{"compound": "Bi2InO6", "space_group": "P321", "method": "r2SCAN", "nearest neighbours (Bi–O) [Å]": 2.10, "nearest neighbours (In–O) [Å]": 2.15}
{"compound": "C12H24Ba2Cl2N4NiO18", "space_group": "No. 2", "method": "r2SCAN+U+rVV10", "nearest neighbours (Ba–O) [Å]": 2.72}
{"compound": "AuPd9La2", "space_group": "No. 123", "method": "r2SCAN", "nearest neighbours (Pd–Au) [Å]": 2.81, "nearest neighbours (Pd–Pd) [Å]": 2.81, "nearest neighbours (La–Pd) [Å]": 2.92}
{"compound": "VEuKSe4", "space_group": "No. 11", "method": "r2SCAN+rVV10", "nearest neighbours (V–Se) [Å]": 2.27, "nearest neighbours (Eu–Se) [Å]": 3.03, "nearest neighbours (K–Se) [Å]": 3.31}
{"compound": "MoTlCl5", "space_group": "No. 2", "method": "r2SCAN+U+rVV10", "nearest neighbours (Mo–Cl) [Å]": 2.36, "nearest neighbours (Tl–Cl) [Å]": 3.25}
{"compound": "PdMo2Ti3", "space_group": "No. 123", "method": "r2SCAN", "nearest neighbours (Ti–Mo) [Å]": 2.68, "nearest neighbours (Ti–Pd) [Å]": 2.77}
{"compound": "MnSrSi", "space_group": "No. 129", "method": "r2SCAN", "nearest neighbours (Mn–Si) [Å]": 2.61, "nearest neighbours (Sr–Si) [Å]": 3.24}
{"compound": "InNbZr2", "space_group": "No. 123", "method": "r2SCAN", "nearest neighbours (Zr–In) [Å]": 3.05, "nearest neighbours (Zr–Nb) [Å]": 3.05}